First-principles data

Calculations on DyPd₂Sn in P6₃/mmc with PBEsol, Reuss's bound at 300 K yield a PBEsol-calculated K_Reuss at 300 K of 115.2 GPa.
Calculations on Si3Cl4F4 in Cc with r2SCAN+rVV10 yield a total magnetic moment per atom of 0.00 μ_B/atom.
With DFT (PBEsol), we obtain for BaAg₂GeAs in I4mm an electron-phonon resistivity at 300 K of 21.7 micro-ohm cm.
With r2SCAN meta-GGA, we obtain for L10 PtZn in P4/mmm a ρph(300 K) along the best-conducting direction (r2SCAN) of 2.46 micro-ohm cm, a r2SCAN electrical resistivity anisotropy ratio (max/min) of 1.49, a phonon contribution to the resistivity at 77 K (Ziman formula, r2SCAN meta-GGA) of 0.60 micro-ohm cm, a phonon-limited temperature coefficient of resistivity α (r2SCAN, 300 K) of 0.35 % per K, a Drude mean free time of electrons at 300 K from the r2SCAN functional of 26.8 fs and a plasma energy ħω_p (r2SCAN) of 7.61 eV.
Calculations on LiPb₃BiO₅ in Cm with r2SCAN, on the structure from HSE06, of the electrons alone, at long wavelengths yield a r2SCAN refractive index of 2.087 and a r²SCAN-calculated refractive index anisotropy Δn of 0.183.
With HSE06 hybrid DFT, we obtain for SrV2O6 in C2/m a computed band gap Eg of 4.57 eV.
With r2SCAN meta-GGA, we obtain for NaTaN2 in R-3m a D_calc of 8.10 g/cm3, a formation energy ΔEcp relative to the most competing phases of -166 meV/atom and an atomization energy per atom of 5.77 eV atom⁻¹.
Calculations on MgHg₂ZnS₄ in P4̄m2 with r2SCAN meta-GGA yield a volume per atom of 23.4 Å3/atom.
Calculations on SrGeP₂S₆ in P2₁ with r2SCAN, of the electrons alone, at long wavelengths yield a double refraction of 0.251 and a real part of the refractive index of 2.385.
Calculations on PtInTe in F-43m with DFT (PBEsol) yield a ΔEf of -0.27 eV atom⁻¹.
With r2SCAN, from the Fermi surface, we obtain for W₃P in I4̄2m a ⟨ħω_p⟩ of 2.86 eV.
With r2SCAN meta-GGA, we obtain for CsSrBiO₃ in P6₃mc a computed band gap Eg of 4.00 eV.
Calculations on InGe₂SbTe₅ in P3m1 with r2SCAN, with a core hole yield an average Ge 3d5/2 binding energy (core-hole method) of 29.69 eV and a span of 3d5/2 XPS binding energies over all germanium sites of 0.12 eV.
Calculations on Rb2Ti6O13 in C2/m with HSE06 hybrid DFT yield a computed minimum direct energy gap of 4.68 eV, a D_calc of 3.39 g/cm3 and a formation energy ΔEcp relative to the most competing phases of 15 meV/atom.
Calculations on PtHfSe₂S₂ in P3̄m1 (temperature: 300) with Boltzmann equation in PET-MAD, on a structure that the potential relaxed and DFT didn't yield an average lattice thermal conductivity at 300 K from the Boltzmann transport equation with a machine-learned potential of 19.08 W m⁻¹ K⁻¹, a lattice thermal conductivity (LTC) along the highest-LTC direction, MLFF-based BTE, 300 K of 28.47 W m⁻¹ K⁻¹, a lowest principal lattice thermal conductivity (LTC) at 300 K from a phonon BTE calculation with a machine learning potential (MLP) of 0.30 W m⁻¹ K⁻¹, a κL,max/κL,min at 300 K (MLIP, BTE) of 95.66, a MLIP-BTE average κ_lat at 300 K with no isotope scattering of 19.56 W m⁻¹ K⁻¹ and a MLIP-predicted mean relative line width of the phonon modes at 300 K from the Peierls-Boltzmann equation of 1.2 %.
With r2SCAN meta-GGA, we obtain for NdTiTaO6 in Pna21 (remark: 4f levels left out) a computed band gap Eg of 3.58 eV.
With r2SCAN meta-GGA, we obtain for LiGaTiS₄ in I4̄ a volume per atom of 22.7 Å3/atom.
Calculations on Zr₃CdN in Pm3̄m with anisotropic Eliashberg theory in PBEsol yield an anisotropic Eliashberg Tc of 0.3 K.
Calculations on ScZrPCl₂ in P3m1 with r2SCAN+rVV10, from the optical spectrum yield an intraband plasma energy ħω_p of 3.82 eV.
Calculations on RbHClF in Pmn21 with r2SCAN meta-GGA yield a maximum electromechanical coupling coefficient k_t² of 9.2 %, a maximum longitudinal piezoelectric stress coefficient of 0.26 C/m² and a hydrostatic piezoelectric coefficient dh of 14.7 pC/N.
With DFT (PBEsol), we obtain for CaVB₄ in P6/mmm a ΔEf of -0.53 eV atom⁻¹.
With r2SCAN meta-GGA, we obtain for Hf₂Ni₂Bi₅ in R3m a D_calc of 10.33 g/cm3, an atomization energy per atom of 3.93 eV atom⁻¹ and an electronic density of states at the Fermi level N(EF) of 0.25 per eV per atom.
Calculations on PbHfBr₆ in R3̄ with G₀W₀@r2SCAN (with r2SCAN's spin-orbit coupling added) yield a computed direct bandgap Eg,dir (G0W0 with SOC) of 4.13 eV and a computed G₀W₀+SOC gap difference Eg(direct) − Eg(fundamental) of 0.28 eV.
Calculations on Pb5Bi2O4F8 in Imm2 with r2SCAN+rVV10 yield a D_calc of 8.59 g/cm3, a formation energy ΔEcp relative to the most competing phases of 84 meV/atom and an atomization energy per atom of 4.11 eV atom⁻¹.
With r2SCAN+rVV10, we obtain for Ti₄AgC₂I in P6̄m2 a volume per atom of 15.0 Å3/atom.
With DFT (PBEsol), we obtain for Li₂MgCl₄ in Pmn2₁ a lowest principal piezoelectric d coefficient (E ∥ polar axis) of -14.7 pC/N, a maximum thickness-shear mode (TSM) coupling k² of 16.8 %, a maximum e31,f of 0.27 C/m² and a (e31,f²/ε)_max of 1.5 GPa.
Calculations on LiSrCo₄P₄ in P4/mmm with r2SCAN meta-GGA (remark: the magnetic order is undecided) yield a total magnetic moment per atom of 0.12 μ_B/atom.
With r2SCAN meta-GGA, we obtain for ZrCuSi in Pnma a volume per atom of 15.4 Å3/atom.
Calculations on LiPd₂Sb in Fm3̄m with r2SCAN meta-GGA yield a ρ(300 K) for 8 nm × 8 nm wire from r2SCAN of 32.0 micro-ohm cm.
With r2SCAN meta-GGA, we obtain for NiSbSe in P213 a ΔEf of -0.31 eV atom⁻¹.
Calculations on LiMgSi in F4̄3m with phonons alone in r2SCAN, at 300 K yield a mean free path of conduction electrons at 300 K with the r2SCAN meta-GGA of 6.9 nm.
With r2SCAN meta-GGA, we obtain for K2PtH2F2 in I4/mmm a ΔEf of -1.44 eV atom⁻¹.